B2 ScPt in Pm-3m, #221, (110) facet, 11.5 Å thick film
functional: r2SCAN
nearest-neighbor distance averaged over all atoms: 2.772 Å
slab thickness between the outermost nuclei: 9.304 Å
separation of the closest pair of atoms: 2.672 Å

NbMnAs in P-62m, #189, (10-10) facet, 22.3 Å thick film
functional: PBEsol
remark: not the ground state; doubtful
electron work function: 4.01 eV

MoMnF5 in C2/c, neutral Mn vacancy, 28-atom cell
functional: HSE06
calculated largest E_g near the Fermi energy: 1.581 eV
total spin moment m_s of the cell: 5 Bohr magnetons
largest atomic spin magnetic moment: 4.134 Bohr magnetons

copper sesquioxide in Fdd2, #43, (010) facet, 14.9 Å thick film
functional: r2SCAN
specific surface energy: 1.38 J/m2

BaCuAs in I41md, #109, phosphorus on the arsenic site (PAs), 1 of 10 replaced
functional: HSE06
substitution energy E_sub: 0.16 eV

Si11C in P3m1, #156
functional: HSEsol
electronic density of states near the Fermi level (within about 0.4 eV): 0.032 states/eV per atom

L12 Ni3Ge, gold on the nickel site (AuNi), 16.7% Au doping
functional: PBEsol
electronic density of states near the Fermi level (within about 0.4 eV): 0.571 states/eV per atom

BaZn2Al in R-3m, #166, (11-20) facet, 4.4 Å thick film
functional: PBEsol
electronic density of states near the Fermi level (within about 0.2 eV): 0.615 states/eV per atom

Ba4BiI5 in Immm, (100) surface, 5.2 Å film
functional: PBEsol
calculated electronic band gap: 1.54 eV

D019 MoIr3, (10-10) facet, 4.7 Å thick film
functional: PBEsol
electron work function: 5.00 eV

PrIrGe in Pnma, #62
functional: PBEsol
lattice parameter a: 7.329 Å
lattice constant b: 4.374 Å
lattice parameter c: 7.029 Å
density ρ: 11.96 g/cm3
nearest-neighbor distance averaged over all atoms: 2.674 Å
separation of the closest pair of atoms: 2.510 Å

AgSb3Te4 in I4/mmm
functional: r2SCAN
E_form: -0.02 eV atom⁻¹

CrPt2Pd in P4/mmm, #123, cobalt on the chromium site (CoCr), 1 of 8 replaced
functional: r2SCAN
lattice parameter a: 3.893 Å
lattice parameter c: 3.882 Å
average nearest-neighbor distance at the 12-coordinate dopant site: 2.738 Å
volumetric strain based on volume per atom: -0.179 %

Hf2Mo3Si4 in P21/c, (010) surface, 13.4 Å film
functional: HSE06
calculated electronic band gap: 0.00 eV

Ba6Mg5Ag in Cmmm, #65, (010) facet, 9.0 Å thick film
functional: PBEsol
electron work function: 2.71 eV

ordered W0.5Mo0.5Rh in Pmm2, #25, neutral rhodium-on-molybdenum antisite defect (RhMo), calculated in a cell of 32 atoms
functional: WC
electronic density of states near the Fermi level (within about 0.4 eV): 0.732 states/eV per atom

Al8C3N4 in R-3m, Si substituting for Al (next to 3 C), 12.5% Si
functional: r²SCAN+rVV10
electronic density of states near the Fermi level (within about 0.4 eV): 0.121 states/eV per atom

RuCoPbO6 in P312, #149
functional: PBEsol
wavenumber of the lowest-lying optical phonon at the Brillouin zone centre (negative if imaginary): 69.77 cm^-1

In5Sn in R32, #155, neutral indium vacancy (VIn) (next to 10 In and 2 Sn), 24-atom cell, Sn-rich growth conditions
functional: MACE-MPA-0 (machine-learned potential)
defect formation enthalpy ΔH_f: 0.33 eV

BaCa2LaNi in P4/mmm, #123, neutral nickel vacancy (VNi), relative to the pure elements, supercell of 30 atoms
functional: PBEsol
defect formation enthalpy ΔH_f: 0.54 eV

Ti2MoAu in Fm-3m, neutral Au vacancy, 32-atom cell
functional: r²SCAN-L
electronic density of states near the Fermi level (within about 0.4 eV): 0.818 states/eV per atom

Al3P2Sb in Imm2, #44, neutral antimony-on-phosphorus antisite defect (SbP), relative to the pure elements, supercell of 54 atoms
functional: PET-OMat-S (machine-learned potential)
defect formation enthalpy ΔH_f: 1.22 eV

Cs4CaF5 in I4/m, neutral Ca interstitial, 30-atom cell, from the pure elements
functional: PET-MAD-S 1.6 (machine-learned potential)
defect formation enthalpy ΔH_f: 2.80 eV

Tl2ZrBr6, slab model of the (001) surface, ~12 Å thick, indexed on the ordered crystal's axes, outermost Br replaced by I
functional: r2SCAN
conduction band minimum below the vacuum level: 3.90 eV